First-principles data

r²SCAN+rVV10 run on Y2MnS4 in Cmc21, N substituting for S (site 4 of 4), 1 in 16 (remark: not the ground state; doubtful: it includes the strain energy of another functional's geometry) finished: substitution energy = 2.41 eV
PBEsol run on infinite-layer SrCuO2 in P4/mmm, Zn substituting for Cu, 1 in 8 (remark: doubtful) finished: substitution energy = -1.13 eV
PBEsol run on Mg5PdIn in P4/mmm, Hg substituting for In, 1 in 4 finished: substitution energy = -0.29 eV
PBEsol run on La6Rh2CoAu in R3, platinum replacing rhodium (Pt_{Rh}) (next to 1 Au and 6 La), 1 of 8 replaced finished: substitution energy = -0.69 eV
r²SCAN+D3(BJ) run on NaSe2 in I-42d, magnesium replacing sodium (Mg_{Na}) (site 1 of 2), 1 of 16 replaced (remark: doubtful) finished: substitution energy = 0.33 eV
PBEsol run on Rb2MgZn2Se4 in C2/m, calcium replacing magnesium (Ca_{Mg}), 1 of 4 replaced finished: substitution energy = -1.51 eV
PET-MAD-S 1.6 (machine-learned potential) run on BaAuSn3 in I4mm, Cd substituting for Au, 1 in 5 finished: substitution energy = 0.79 eV
r²SCAN+SOC run on Ba2BiNbO6 in C2/m, zinc replacing bismuth (Zn_{Bi}), 1 of 4 replaced finished: substitution energy = -0.55 eV
HSE06 run on Zr2WGe2 in P4/mbm, Hf substituting for Zr, 1 in 12 (remark: doubtful: it includes the strain energy of another functional's geometry) finished: substitution energy = 0.23 eV
LDA run on Sc5SnBi4 in I4/m, silver replacing bismuth (Ag_{Bi}), 1 of 12 replaced (remark: doubtful: it includes the strain energy of another functional's geometry) finished: substitution energy = 1.92 eV
mBEEF run on ordered Ge1.5Si2.5C3 in P1, boron replacing carbon (B_{C}) (site 6 of 6), 1 of 12 replaced (remark: doubtful: it includes the strain energy of another functional's geometry) finished: substitution energy = -0.34 eV
r²SCAN+rVV10 run on SrMn2Sb2 in P-3m1, tellurium replacing antimony (Te_{Sb}), 1 of 12 replaced finished: substitution energy = -0.11 eV
HSE06 run on ordered MgSe0.5Te0.5 in R3m, chlorine replacing selenium (Cl_{Se}), 1 of 16 replaced finished: substitution energy = 1.55 eV
PET-MAD-S 1.6 (machine-learned potential) run on hexagonal GeSb4Te7, ruthenium replacing germanium (Ru_{Ge}), 1 of 4 replaced (remark: doubtful: it includes the strain energy of another functional's geometry) finished: substitution energy = 0.49 eV
mBEEF run on SnSi6C2Ge5 in R3m, Pb substituting for Si (site 5 of 6), 1 in 18 (remark: doubtful: it includes the strain energy of another functional's geometry) finished: substitution energy = 1.51 eV
r²SCAN run on ThCr2Si2-type GdIr2Si2, arsenic replacing silicon (As_{Si}), 1 of 10 replaced (remark: not the ground state) finished: substitution energy = 1.03 eV
r²SCAN run on Hf2S in P63/mmc, iodine replacing sulfur (I_{S}), 1 of 8 replaced finished: substitution energy = 4.12 eV
GAM run on CdGa4O7 in C2/c, mercury replacing gallium (Hg_{Ga}) (site 2 of 2), 1 of 8 replaced (remark: doubtful: it includes the strain energy of another functional's geometry) finished: substitution energy = 6.28 eV
HSE06 run on Ge2SnTe4 in P-1, antimony replacing germanium (Sb_{Ge}), 1 of 10 replaced (remark: doubtful: it includes the strain energy of another functional's geometry) finished: substitution energy = -0.16 eV
LDA run on Ag2ZnSiS4 in Pc, Se substituting for S (site 2 of 4), 1 in 16 (remark: doubtful: it includes the strain energy of another functional's geometry) finished: substitution energy = 0.56 eV
HSE06 run on CdAs2 in I4122, Ni substituting for Cd, 1 in 8 finished: substitution energy = 1.27 eV
r²SCAN run on TaGaOCl4, bromine replacing chlorine (Br_{Cl}) in a sheet, 1 of 16 replaced finished: substitution energy = 0.40 eV
optB88-vdW run on Ca2IrCuN in P4/mmm, antimony replacing iridium (Sb_{Ir}), 1 of 6 replaced (remark: doubtful: it includes the strain energy of another functional's geometry) finished: substitution energy = 1.88 eV
HSE06 run on MgCr4S8 in R-3m, Fe substituting for Cr (site 2 of 2), 1 in 8 finished: substitution energy = 0.93 eV
SOGGA11 run on SnS2 in I41/amd, Ca substituting for Sn, 1 in 8 finished: substitution energy = -0.31 eV
PBEsol run on Li3NbO4 in I-43m, Hf substituting for Nb, 1 in 4 finished: substitution energy = 1.18 eV
HSE06 run on ThCr2Si2-type SrRh2As2, antimony replacing arsenic (Sb_{As}), 1 of 10 replaced finished: substitution energy = 0.48 eV
optPBE-vdW run on Ti2ZrMoSe8, antimony replacing selenium (Sb_{Se}) (next to 1 Mo and 2 Ti) in a sheet, 1 of 16 replaced (remark: doubtful: it includes the strain energy of another functional's geometry) finished: substitution energy = 1.38 eV
r²SCAN+rVV10 run on LiAgAl2Se4 in I-42m, cadmium replacing silver (Cd_{Ag}), 1 of 5 replaced finished: substitution energy = 0.97 eV
HSE06 run on MgNi2Cu3 in P6/mmm, zinc replacing magnesium (Zn_{Mg}), 1 of 6 replaced (remark: doubtful: it includes the strain energy of another functional's geometry) finished: substitution energy = 0.65 eV
PET-OMat-S (machine-learned potential) run on Cu2Sb-type MnAlGe in P4/nmm, silicon replacing germanium (Si_{Ge}), 1 of 8 replaced finished: substitution energy = -0.29 eV
optB86b-vdW run on PdAl2 in Fm-3m, lithium replacing aluminum (Li_{Al}), 1 of 32 replaced (remark: doubtful: it includes the strain energy of another functional's geometry) finished: substitution energy = 0.79 eV